Calculated properties

anatase TiO2 with 1 La for Ti and 1 Sb for Ti in 8 formula units, lowest arrangement found, stress-free, space group P1, the ideal anatase cell's axes a ≤ b by PBEsol (remark: not checked against measurements; the cell is polar, so this may be a frozen ferroelectric's response; includes local shifts around the defects) => ionic polarization from formal charges 11.5 μC/cm²
perovskite SrTiO3 with 1 Ti replaced by Hf in a supercell of 4 formula units, P1 phase under (111) epitaxial strain of 0%, referred to pseudocubic axes a ≤ b ≤ c by PBEsol (remark: not checked against measurements; for one orientation of the dopants; the cell is polar, so this may be a frozen ferroelectric's response; omits the quantum motion that keeps real SrTiO3 non-polar; includes local shifts around the defects) => ionic polarization from formal charges 13.6 μC/cm²
TiO2 in the rutile structure with Be on 1 of the Ti sites and F on 2 of the O sites in 8 formula units, lowest-energy config. found, stress = 0, SG Cm, ideal rutile axes, a ≤ b by LDA (remark: not checked against measurements; the cell is polar, so this may be a frozen ferroelectric's response; undoped rutile TiO2 comes out much too soft; includes local shifts around the defects) => ionic polarization from formal charges 13.3 μC/cm²
(Dy, Ta) co-doped anatase TiO2 (1 Dy_Ti + 1 Ta_Ti in 8 f.u.), configuration: lowest energy found, stress: zero, space group: Cm, axes: ideal anatase with a ≤ b by LDA (remark: not checked against measurements; functionals disagree on whether it's polar; the cell is polar, so this may be a frozen ferroelectric's response; includes local shifts around the defects) => ionic polarization from formal charges 4.9 μC/cm²
Ca3Ti2O7 member of the Ruddlesden-Popper homologous series, (001) film at +2% biaxial strain, space group Cmc21, the ideal Ruddlesden-Popper cell's axes a ≤ b by r²SCAN+rVV10 (remark: not checked against measurements; the cell is polar, so this may be a frozen ferroelectric's response) => ionic polarization from formal charges 21.2 μC/cm²
anatase TiO2 with 1 Be for Ti and 1 W for Ti in 8 formula units, lowest arrangement found, stress-free, space group P1, the ideal anatase cell's axes a ≤ b by PBEsol (remark: not checked against measurements; the cell is polar, so this may be a frozen ferroelectric's response; includes local shifts around the defects) => ionic polarization from formal charges 12.6 μC/cm²
BaTiO3 (perovskite), (111)-oriented film under -2% biaxial strain, space group R3m, pseudocubic setting with a ≤ b ≤ c by r²SCAN+rVV10 (remark: not checked against measurements; the cell is polar, so this may be a frozen ferroelectric's response) => ionic polarization from formal charges 19.6 μC/cm²
rutile TiO2 with 1 Zr for Ti in 8 formula units, (110) film clamped to the lattice of SnO2, space group Cm, the ideal rutile cell's axes a ≤ b by r²SCAN+rVV10 (remark: not checked against measurements; functionals give different space groups; for one orientation of the dopants; the cell is polar, so this may be a frozen ferroelectric's response; undoped rutile TiO2 comes out much too soft; includes local shifts around the defects) => ionic polarization from formal charges 20.7 μC/cm²